Calculated properties

amorphous In-Ga mixed oxide with a molar In-to-Ga ratio of 1:2, O atom (bonded to 2 In and 1 Ga; to 3 In and 1 Ga without the defect; 2.20 Å from the defect) at an O vacancy (charge +2; the missing O was bonded to 1 In and 2 Ga; nearest metals Ga at 2.4 Å, In at 2.5 Å, Ga at 2.5 Å, In at 3.1 Å and Ga at 3.6 Å)
functional: r2SCAN meta-GGA
remark: not checked against measurements; a learned potential made the glass; includes a lasting rearrangement of the glass; without the cell's charged background, about 0.2 eV higher per unit of positive charge; with the core hole its sign may differ
initial-state O 1s binding-energy shift (relative to its element's mean in the defect-free film): 0.13 eV
initial-state O 1s binding-energy shift (relative to the same atom without the defect): 0.10 eV

α-cristobalite SiO$_2$(101) slab bearing 4.9 single silanols (≡Si-OH) per square nanometer of surface, loss peak (mostly the O-H stretch of weakly hydrogen-bonded OH bonded to Si) in the infrared difference spectrum (after less before, reacting groups only, field normal to the surface, 20 cm-1 line width) of the step O-HfBr3* + H2O → O-HfBr2(OH)* + HBr (earlier: HfBr4 binds at O-H and loses Br as HBr), 1.6 nm² supercell
functional: r2SCAN+rVV10
remark: such values missed their lab check in r2SCAN+rVV10; the product may have lower forms
harmonic wavenumber: 3757 cm-1

reaction NiCp2* → Ni(Cp)* + (Cp)* on Ni/Si-terminated NiSi(111) precovered with 3.9 I per nm², 1.54 nm² surface supercell
functional: RPBE//rev-vdW-DF2
remark: the layer rearranges into a higher form than its reference, and a lower one may exist; DFT didn't follow the whole path; the clean surface's value is doubtful
energy of the transition state less that on the clean surface, both relative to the gas: 1.24 eV

GaP (F-43m) with Ge replacing 3.12% of the P atoms (7.7×10²⁰ cm⁻³), periodically repeated neutral dopants, lattice constants fixed at the undoped r2SCAN values, no SOC
functional: HSE06 on r2SCAN geometries
remark: this method missed its lab check
computed change in the band gap (undoped host with as many holes in jellium): 0.001 eV
optical effective mass (undoped host with as many holes in jellium): 0.449 m_e
unscreened plasma energy (undoped host with as many holes in jellium): 1.54 eV

parallel two-layer stack of MgBr$_2$ on ZrSe$_2$ during interlayer slip from the AbC AbC state to the AbC BcA state, atomic planes listed from the bottom, A/B/C for anions, layers strained to share one in-plane unit cell
functional: HSE06-D3(BJ) on r2SCAN+rVV10 geometries
remark: not checked against measurements
change in the electrostatic potential step (vacuum above minus below): -41.4 mV
switchable 2D polarization (half the magnitude of the change in the vertical dipole per area): 0.183 pC/m

monoclinic (P21/c) Hf0.25Zr0.75O2 with Mg on 3.12% of the cation sites and compensating vacancies on 1.56% of the O sites, stress-free, one quasi-random Zr24Hf7MgO63 cell
functional: DFT-LDA
remark: not checked against measurements
energy relative to the polar Pca21 phase: -40.9 meV per formula unit

ordered Hf$_{0.5}$Zr$_{0.5}$O$_2$ [Pc, #7], V$_{\mathrm{Zr}}$-W$_{\mathrm{Hf}}$ pair, polar orthorhombic phase, Hf and Zr in alternate (001) planes, charge -3, spin 1/2, about C1 symmetry, nucleus: W with 7 O at 1.77 to 2.50 Å, part of the defect and with the most spin
functional: HSE06 hybrid DFT
net spin on the atom (in its Voronoi cell): 0.767 electrons
net s spin on the atom (in its PAW sphere): 0.049 electrons
net p spin on the atom (in its PAW sphere): 0.002 electrons
net d spin on the atom (in its PAW sphere): 0.742 electrons

GaSb (F-43m) at 6.25% Si occupancy of the Sb site (1.1×10²¹ Si atoms per cm³), non-SOC calculation, ordered array of charge-neutral dopants, undoped r2SCAN+rVV10 cell parameters
functional: LAK on r2SCAN geometries
remark: not checked against measurements
computed band gap of the undoped host: 0.754 eV

alpha-aluminium oxide [R$\bar{3}$c, #167], C$_{\mathrm{O}}$-C$_{\mathrm{O}}$ pair, charge 0, spin 1, about C1 symmetry, nucleus: Al with 5 O at 1.87 to 2.02 Å and 1 C at 1.97 Å, 2.78 Å from the atom with the most spin
functional: PBEsol on HSE06 geometries
remark: the isotropic part lacks core polarization
isotropic ²⁷Al hyperfine coupling a: 97.0 MHz
axial ²⁷Al hyperfine coupling b (A∥ = a + 2b): 5.75 MHz

SiO2 on Si(001) (model 3), Si dangling bond (backed by three Si, a centre of the Pb family) near the interface, 0.9 Å into the Si from interface 1, total charge 0, reaction: Si-H + H′2 → Si-H′ + HH′
functional: HSE06 hybrid DFT
remark: one path at one site in one model; this method missed its lab check
forward barrier: 2.59 eV
reverse barrier: 2.46 eV
reaction energy (final less initial state): 0.14 eV

hexagonal zinc(II) oxide [P6$_3$mc, #186], WZ, [10$\bar{1}$1] tension, other σ$_{ij}$ = 0
functional: DFT (PBEsol)
remark: the same calculation in r2SCAN missed its lab check
ideal tensile strength (first peak of the true stress): 21.7 GPa

Si(110), with one H on each top Si atom, then modified (H replaced by F: 7.2 per nm²), recoil ejection of SiF from the surface, kick along the outward normal to the group SiF as a whole, which has 3 Si-Si bonds to the surface and whose Si lies 1.33 Å below the highest atom, 1.25 nm² cell at 0 K
functional: r2SCAN meta-GGA
remark: Bader's method divides the host's own bonds unreliably
Bader charge of the kicked Si (before the kick): 0.81 e
mean Bader charge of the Si bonded to it (before the kick): 0.54 e

thermal ALD of NiAl on Al-terminated NiAl(100) from Ni(tmeda)Cl2, then AlH3(N(CH3)3), doses: 10 Pa for 2 s then 100 Pa for 10 s, with 5 s purges, tmeda: tetramethylethylenediamine
functional: a mean-field microkinetic model on optB88-vdW//rev-vdW-DF2 (worse than guessing on published processes)
remark: this model missed its lab check; growth from the precursor alone may be false; the precursor already loosens a ligand as it lands; the model has no sink for the precursor's carbon, so any that stays limits growth; saturation is unsure, as dense layers rebuild the surface; unlimited, CVD-like growth from an endless supply of gas, off the film's composition, with solid C favoured; the amount may depend on the film's assumed reach; the co-reactant alone keeps depositing its own metal
net Al growth per cycle (400 °C): 250000 atoms/nm²
net Ni growth per cycle (400 °C): 31 atoms/nm²

Mn-on-Mo substitution at the tetragonal-MoSi$_2$(110)/Ti(0001) coincidence interface, substitutional solute, most open Mo site, 0.71 nm² of interface per solute atom, 4:9 commensurate surface cells, in-plane rotation 0.1°, titanium strained 2.8% and 2.5%
functional: r2SCAN meta-GGA
remark: not checked against measurements; an idealized interface, with no sites tried inside the Ti
segregation energy from a substitutional site in bulk MoSi2 (negative if bound): -0.69 eV

CH$_3$CH(CH$_3$)OH* → CH$_3$C(CH$_3$)OH* + H* on Rh(111) with 1.3 hfac ligands per nm² preadsorbed, 1.57 nm² cell, hfac: hexafluoroacetylacetonate
functional: optB88-vdW//rev-vdW-DF2
remark: the same calculation in rev-vdW-DF2 missed its lab check on clean surfaces' barriers; any barrier to entering the layer is left out
energy of the transition state relative to the gas-phase reactant: -0.38 eV

gaseous CrBr3, name: chromium tribromide
functional: binary-encounter-Bethe (BEB) theory on G0W0 levels//ωB97X-D3(BJ)
remark: not checked against measurements
electron-impact ionization rate coefficient (Maxwellian electrons, kT = 2 eV): 4.5e-16 m³/s
electron-impact ionization rate coefficient (Maxwellian electrons, kT = 3 eV): 3.9e-15 m³/s
electron-impact ionization rate coefficient (Maxwellian electrons, kT = 5 eV): 2.5e-14 m³/s
electron-impact ionization rate coefficient (Maxwellian electrons, kT = 10 eV): 1.2e-13 m³/s